First-principles data

Formula & System & expt. & Method & Remark & Result \\
\hline
Mo$_3$Ge (100) [Pm$\bar{3}$n] grown on Ca$_4$P$_2$O (001) [I4/mmm] & - & - & r2SCAN+rVV10 & this method failed a lab check: work of separation & work of separation per unit area 1.75 J m⁻² \\
AlAs/GaAsSb (Sb fraction 0.5) heterojunction (substrate: In$_{0.1875}$Al$_{0.8125}$As(001)) & - & - & HSE06+SOC & - & conduction band offset (GaAs$_{0.5}$Sb$_{0.5}$ relative to AlAs) 0.052 eV; valence band offset (AlAs relative to GaAs$_{0.5}$Sb$_{0.5}$) -1.094 eV; computed band gap of AlAs 1.874 eV; computed band gap of GaAs$_{0.5}$Sb$_{0.5}$ 0.832 eV \\
TiAl$_3$ (101) [I4/mmm] grown on NiTe$_2$ (0001) [P$\bar{3}$m1] & - & - & r2SCAN+rVV10 & - & work of separation per unit area 1.70 J m⁻²; shortest distance across the interface 2.56 Å; work function difference (TiAl$_3$ minus NiTe$_2$) -0.22 eV \\
Ir$_3$Zr gate on a-Al$_2$O$_3$ & - & - & r²SCAN & a learned potential made the glass & vacuum WF of the gate electrode with the dielectric removed 3.940 eV; ideal work of separation with unrelaxed surfaces 2.346 J m⁻² \\
NbAu$_2$ contact to BAs (110) & - & - & r2SCAN with HSE06 band edges & this method failed its lab check & n-type SBH 1.25 eV; p-type SBH 0.51 eV \\
crystalline Nb3HfC4 on amorphous Al2O3 with 7 O/nm² between them & - & - & r²SCAN & a learned potential made the glass & vacuum WF of the gate electrode with the dielectric removed 5.061 eV \\
InP–a-Sc$_{0.8}$Ti$_{0.2}$O$_{1.6}$ interface & - & - & dielectric-dependent PBE0 & a learned potential made the glass; this method failed its lab check & computed insulator band gap 5.537 eV \\
NbN (10$\bar{1}$0) [P$\bar{6}$m2] on a Cs$_2$HgO$_2$ (001) [I4/mmm] substrate & - & - & r2SCAN+rVV10 with HSE06 band edges & this method failed a lab check: a barrier's change between two metals on one substrate & n-type SBH 2.65 eV; p-type SBH 0.76 eV \\
LuMg (110) [Pm$\bar{3}$m] grown on Co$_2$Si (100) [Pnma] & - & - & r2SCAN+rVV10 & - & work of separation per unit area 4.25 J m⁻²; shortest distance across the interface 2.45 Å; work function difference (LuMg minus Co$_2$Si) -0.16 eV \\
C in place of Si at the interface of SiO2 on Si(001), abrupt model & 1.69×10¹⁴ per cm² & - & HSE06 & an idealized interface; this method failed its lab check & dopant segregation energy (interface minus Si bulk) -0.79 eV; dopant-induced potential step at the SiO$_2$/Si interface (positive when SiO$_2$ bands rise relative to Si) -0.06 eV \\
4H-SiC–a-Hf$_{0.5}$Sr$_{0.5}$O$_{1.09}$N$_{0.27}$ interface & - & - & dielectric-dependent PBE0 & a learned potential made the glass & computed insulator band gap 4.159 eV \\
film of Ta$_2$O$_5$ (100) [C2/c] on SiC (110) [F$\bar{4}$3m] & - & - & r2SCAN+rVV10 with HSE06 band edges & - & valence band offset (Ta$_2$O$_5$ relative to SiC) -1.91 eV; conduction band offset (Ta$_2$O$_5$ relative to SiC) 0.56 eV \\
I4/mcm CoSn2(100) on 6H SiC(0001)B & - & - & r2SCAN+rVV10 & - & shortest distance across the interface 2.16 Å; potential step due to the interface dipole -0.20 eV \\
film of ZrO$_2$ (100) [P4$_2$/nmc] on Ag$_2$ZnSiO$_4$ (010) [Pc] & - & - & r2SCAN+rVV10 with HSE06 band edges & - & valence band offset (ZrO$_2$ relative to Ag$_2$ZnSiO$_4$) -0.98 eV; conduction band offset (ZrO$_2$ relative to Ag$_2$ZnSiO$_4$) 2.53 eV \\
P-3m1 CaZn2As2(0001) on I41/amd YPO4(100) & - & - & r2SCAN+rVV10 & - & work of separation per unit area 0.63 J m⁻²; shortest distance across the interface 2.11 Å; potential step due to the interface dipole 0.21 eV \\
Pt (001)/HfO$_2$ (100) (polar orthorhombic hafnia structure) interface & - & Pt on HfO2: Schottky barrier for electrons = 3.3 eV (film, from band gap minus valence band offset, XPS) & r2SCAN+rVV10 with HSE06 band edges & - & n-type SBH 2.72 eV \\
Si(111)/TiN(111) heterointerface with B atoms occupying Si sites & 1.95×10¹⁴ per cm² & - & HSE06 & the reference site may not be converged; a lone dopant may differ; an idealized interface; the same calculation in r2SCAN failed its lab check & dopant segregation energy (interface minus Si bulk) -2.18 eV \\
LaAlO$_3$ (0001) [R$\bar{3}$c] grown on TiO$_2$ (101) [P4$_2$/mnm] & - & - & r2SCAN+rVV10 & - & work of separation per unit area 1.91 J m⁻²; shortest distance across the interface 1.88 Å; potential step due to the interface dipole -1.06 eV \\
largely disordered NiZr on amorphous Al2O3 & - & - & r²SCAN & a learned potential made the glass & vacuum WF of the gate electrode with the dielectric removed 3.317 eV; ideal work of separation with unrelaxed surfaces 3.874 J m⁻² \\
Ga in place of Si at the interface of ScSi(010) on Si(001) & 1.69×10¹⁴ per cm² & - & HSE06 & a lone dopant may differ; an idealized interface; the same calculation in r2SCAN failed its lab check & E(Si site, interior of Si) − E(main interface site) 1.33 eV; energy difference ΔE (substitutional site in the 3rd Si atomic plane minus main interfacial site) 0.14 eV; energy at the substitutional site in the second Si atomic layer relative to the main interface site 0.00 eV; site energy when replacing silicon in the interior of ScSi, with the main interface site taken as zero 0.81 eV \\
amorphous Dy0.8Be0.2O1.4 on 4H-SiC & - & - & dielectric-dependent PBE0 & a learned potential made the glass; 4f levels left out & computed insulator band gap 5.744 eV \\
film of NaMgF$_3$ (001) [Pnma] on LaGaO$_3$ (001) [Pnma] & - & - & r2SCAN+rVV10 with HSE06 band edges & - & valence band offset (NaMgF$_3$ relative to LaGaO$_3$) -3.00 eV; conduction band offset (NaMgF$_3$ relative to LaGaO$_3$) 1.10 eV \\
monolayer MoSe$_2$ contacted by Sb (01$\bar{1}$2) & - & - & r2SCAN+rVV10 & - & work of separation without relaxation 0.356 J m⁻²; interlayer distance 3.432 Å; WF of the contact 4.202 eV; change in E$_{vac}$ after adding the 2D layer 0.153 eV \\
SrNb$_2$O$_6$ (101) [P2$_1$/c] grown on CdS (10$\bar{1}$0) [P6$_3$mc] & - & - & r2SCAN+rVV10 & - & work of separation per unit area 0.56 J m⁻²; shortest distance across the interface 2.26 Å; potential step due to the interface dipole -0.38 eV \\